DFT results

[PET-MAD-S 1.6 (machine-learned potential)] ordered InSb0.25As0.75 (space group P-43m, no. 215): shear modulus (VRH average) = 22.58 GPa, modulus of elasticity (Hill average) = 59.11 GPa, second-order elastic constant C11 = 70.66 GPa, second-order elastic constant C12 = 42.09 GPa, second-order elastic constant C44 = 30.68 GPa
[LDA] rhombohedral tungsten disulfide: shear modulus (VRH average) = 54.42 GPa, modulus of elasticity (Hill average) = 130.6 GPa, second-order elastic constant C11 = 270.3 GPa, second-order elastic constant C12 = 62.13 GPa, second-order elastic constant C13 = 19.88 GPa [experiment: WS2 (P63/mmc): Young's modulus 302.4 GPa (monolayer)]
[SevenNet-l3i5 (machine-learned potential)] ordered PbZr0.5Hf0.5O3 (space group Cm, no. 8): shear modulus (VRH average) = 52.82 GPa, modulus of elasticity (Hill average) = 138.0 GPa, polycrystalline Poisson's ratio ν (Hill average) = 0.306, longitudinal wave velocity of the polycrystalline aggregate = 4.675 km/s, polycrystalline transverse sound velocity = 2.470 km/s, Debye temperature from elastic constants = 333.6 K
[MACE-MPA-0+D3(BJ) (machine-learned potential)] Cd2TiSiO6 (space group Fm-3m, no. 225): shear modulus (VRH average) = 98.40 GPa, modulus of elasticity (Hill average) = 254.4 GPa, second-order elastic constant C11 = 313.9 GPa, second-order elastic constant C12 = 149.9 GPa, second-order elastic constant C44 = 111.1 GPa, polycrystalline Poisson's ratio ν (Hill average) = 0.293